Computed values

## Cs1 Na2 O6 Rb1 Ti2 [Amm2, #38]
PBEsol results
remark: doubtful
hole mass (harmonic mean over directions): 1.895 m_e

## Al3 In2 P2 Sb3 [R3m, #160]
HSEsol results
remark: doubtful: the gap is so narrow that the bands may be inverted
hole mass (harmonic mean over directions): 0.191 m_e

## Ba2SrIn2O6 [C2/m]
r²SCAN results
remark: doubtful
hole mass (harmonic mean over directions): 2.266 m_e

## In2IClBr4 [P1]
LDA results
hole mass (harmonic mean over directions): 1.129 m_e
highest zone-centre vibration of the computed cell: 247.5 cm⁻¹

## Cl6 Ge1 Hg1 [R-3, #148]
r²SCAN results
hole mass (harmonic mean over directions): 1.487 m_e

## ordered SrS0.25Se0.75 [Pmmm, #47]
PBEsol results
hole mass (harmonic mean over directions): 0.426 m_e
shear modulus (Hill average): 30.46 GPa
Young's modulus (Hill average): 75.19 GPa
highest zone-centre vibration of the computed cell: 205.3 cm⁻¹
Poisson's ratio (Hill average): 0.234
longitudinal speed of sound in a polycrystal: 4.446 km/s

## LiTaRuPb [F-43m]
r²SCAN results
hole mass (harmonic mean over directions): 0.595 m_e

## Ag1 Bi1 Br2 Cl4 Fr2 [I4/mmm, #139]
GAM results
hole mass (harmonic mean over directions): 0.442 m_e

## Ga2Al2As3Sb [C2]
PBEsol results
hole mass (harmonic mean over directions): 0.139 m_e
shear modulus (Hill average): 37.77 GPa
Young's modulus (Hill average): 95.02 GPa
Poisson's ratio (Hill average): 0.258
Vickers hardness (empirical estimate): 5.703 GPa

## As2 Sr3 [P-3m1, #164]
WC results
hole mass (harmonic mean over directions): 0.253 m_e

## Al2 In1 N4 Sc1 [P-4m2, #115]
LMBJ results
hole mass (harmonic mean over directions): 1.143 m_e

## CsLiTiF6 [P312]
PBEsol results
hole mass (harmonic mean over directions): 2.425 m_e
shear modulus (Hill average): 11.31 GPa
Young's modulus (Hill average): 29.52 GPa
elastic constant C11: 43.66 GPa
elastic constant C12: 18.37 GPa

## H1 Rh1 S2 [Pmn2_1, #31]
vdW-DF-cx results
hole mass (harmonic mean over directions): 0.863 m_e
shear modulus (Hill average): 28.72 GPa
Young's modulus (Hill average): 69.61 GPa
Poisson's ratio (Hill average): 0.212

## Cl1 Na1 Se1 Sr1 [R3m, #160]
LDA results
hole mass (harmonic mean over directions): 0.965 m_e

## H4 K1 N2 Na1 [Pm, #6]
PBEsol+D3(BJ) results
remark: doubtful
hole mass (harmonic mean over directions): 2.462 m_e

## Cs2 Li1 Sb1 [F-43m, #216]
r²SCAN results
hole mass (harmonic mean over directions): 0.852 m_e